When the B_Ga–Li_i complex in wurtzite gallium mononitride [P6_3mc, #186] (charge +1, Cs symmetry, local vibrational mode: the 3rd highest of 9, in a phonon gap) is calculated with PBEsol at r2SCAN's lattice (remark: its lab check passed, but had no case like this), the wave number within the harmonic approximation is 515 cm^-1. We ran HSE06 on r2SCAN geometries on an In atom (bonded to 5 O; 3.23 Å from the defect) at an O vacancy with one H 2.3 Å away (charge -1; as H on metal; the missing O was bonded to 1 In and 2 Ga; the metals nearest to the vacant site are Ga at 1.7 Å, In at 1.7 Å, Ga at 2.2 Å, Zn at 3.2 Å and In at 3.2 Å) in amorphous In-Ga-Zn oxide (In:Ga:Zn = 2:1:1) (remark: such values missed their lab check, which had only other elements; a learned potential made the glass; it may ionize in a larger cell; metals trap two of the electrons, and in HSE06 such forms are almost never as stable as charge +1) and found that its quadrupole coupling constant C_Q of ¹¹⁵In is 200 MHz. When the etch step (*N)2(*NH)SiF + CF4(g) → (*N)2SiF2 + *NH(CF3) (CF4 breaking the Si-N back bond (to *NH)) on β-Si3N4(0001) with a mixed termination of 6.0 NH and 6.0 F per nm² (supercell cross-section 1.50 nm²) is calculated with r2SCAN+rVV10, the μ_⊥(products adsorbed) − μ_⊥(initial surface) per cell, positive toward the vacuum is -0.28 e Å. We ran PBEsol on HSE06 geometries on interstitial O (charge 0; 0.1 Å into the Si from the interface; nearest its centre are O at 0.0 Å, Si at 1.6 Å and Si at 1.6 Å) in a stack of SiO2/Si(001) (biaxial strain: 1.5%, compressive) (remark: atoms' shifts narrowly missed their lab check; one small model of the interface) and found that its initial-state contribution to the defect-induced Si 2p binding-energy shift ΔE_B of an individual atom 3.3 Å from the defect center (algebraically lower of 2 distinct shifts at that distance) is -0.17 eV, its initial-state contribution to the defect-induced Si 2p binding-energy shift ΔE_B of an individual atom 3.3 Å from the defect center (algebraically higher of 2 distinct shifts at that distance) is -0.06 eV, its initial-state contribution to the defect-induced O 1s binding-energy shift ΔE_B, averaged over 2 atoms at a distance of 3.5 Å from the defect center is -0.07 eV, its initial-state Si 2p BE with the defect minus that without it, for one atom 3.7 Å from the defect center is 0.12 eV, its initial-state contribution to the defect-induced O 1s binding-energy shift ΔE_B, averaged over 2 atoms at a distance of 3.9 Å from the defect center is 0.01 eV and its initial-state Si 2p BE with the defect minus that without it, for one atom 3.9 Å from the defect center is 0.04 eV. When a Ge dangling bond (backed by two Si and one Ge) near the interface of SiO2 on relaxed Si0.25Ge0.75(001) (0.9 Å into the Si0.25Ge0.75 from interface 1, total charge 0, reaction: Ge-H + H2O → Ge-OH + H2) is calculated with HSE06 + transition-state theory with a kT/h prefactor (remark: one path at one site in one model; the reactants have a lower arrangement; not checked against measurements), the log10 of the forward rate constant (s⁻¹) from the ZPE-corrected barrier at 125 °C is -9.6 and the log10 of the forward rate constant (s⁻¹) from the ZPE-corrected barrier at 400 °C is -0.2. We ran harmonic transition-state theory on optB88-vdW//rev-vdW-DF2 on H2(ads) → 2 H(ads) on Mo(110) covered with 4.5 N(CH3)2 nm⁻² (cell cross-section 1.12 nm^2) (remark: the same calculation in rev-vdW-DF2 missed its lab check on clean surfaces' barriers; the layer rearranges into a higher form than its reference, and a lower one may exist; any barrier to entering the layer is left out; no saddle, as the path falls straight to the products) and found that its log10 of the unblocked reaction probability per gas-surface encounter at 300 °C (no blocking by the layer) is -1.4. When one adsorbed bismuth atom at a step with a triangular microfacet (B type) on the (111) surface of silver is calculated with PBEsol (remark: the same calculation in r2SCAN+rVV10 missed its lab check on barriers), the activation energy for adatom hopping on the upper terrace is 0.041 eV, the E_a for hopping along the step foot is 0.395 eV, the step-descent barrier by hopping, from the upper step edge is 0.684 eV, the ESB for a descending hop (descent transition state relative to terrace transition state) is 0.625 eV, the step-edge exchange barrier for downward transport, referenced to the adatom at the upper edge is 0.021 eV and the Ehrlich–Schwoebel barrier for exchange (step-descent saddle energy minus terrace saddle energy) is -0.038 eV. When magnesium- and zirconium-codoped wurtzite GaN, with 8.33% and 8.33% of cation sites occupied, respectively (Ga40Mg4Zr4N48 SQS (one configuration), (0001) film strained biaxially by +2%, homogeneous +P to -P or reverse switching through the layered hexagonal structure) is calculated with r2SCAN+rVV10, the transition-state cell volume normalised by the number of cation sites is 22.61 Å^3, the c/a (TS) is 1.457 and the calculated energy band gap (at the transition state) is 1.9 eV. We ran HISS + one-dimensional multiphonon theory with HSE06 coupling on the point defect As_Ge in argutite (germanium(IV) oxide) (total magnetic moment 1 μB for q = 0 and 0 μB for q = -1) (remark: one charge is never the lowest (negative U); near or past the s-wave limit, so it only shows fast capture; such values missed their lab check badly, and real capture can be far faster) and found that its direct non-radiative multiphonon capture cross-section for electrons at 300 K, defect initially in charge state 0 is 1.5e-13 cm². We ran r2SCAN molecular dynamics on the recoil ejection of HfCl from the surface of HfO2(-111) (monoclinic), bare slab with 3.1 HCl per nm² added (single 25.35 eV recoil event, entire HfCl fragment knocked perpendicularly away from the surface, initially held by 5 Hf–O bonds with its Hf atom 2.47 Å lower than the highest atom, lateral cell area 1.31 nm², 0 K) and found that its potential energy gain after 98.8 fs is 13.38 eV, its potential energy gain after 119.8 fs is 13.71 eV, its potential energy gain after 143.8 fs is 15.71 eV, its potential energy gain after 173.8 fs is 15.89 eV, its potential energy gain after 205.3 fs is 16.93 eV and its potential energy gain after 238.3 fs is 17.04 eV. We ran LAK ΔSCF on r2SCAN geometries on an In atom (neighbours O at 2.05, 2.11, 2.11, 2.11 and 2.25 Å; nearest metal Ga at 2.97 Å; 2.6 Å from the defect) at interstitial H (charge +1; as a hydroxyl; nearest metals Ga at 2.5 Å, In at 2.6 Å, Ga at 2.6 Å, In at 2.6 Å and Ga at 2.7 Å) in amorphous In-Ga oxide (In:Ga = 1:5) (remark: not checked against measurements; a learned potential made the glass; without the cell's charged background, about 0.2 eV higher per unit of positive charge) and found that its E_B(In 3d) − ⟨E_B(In 3d, defect-free film)⟩ is -0.17 eV. When wurtzite AlN with Zn on 8.33% of the cation sites and Ti on 8.33% of the cation sites ((0001) film at +2% biaxial strain, one quasi-random Al40Zn4Ti4N48 cell, lowest unconstrained path found for polarization reversal in 48 formula units) is calculated with HSE06 on r2SCAN+rVV10 geometries, the calculated energy band gap (at the transition state) is 2.8 eV.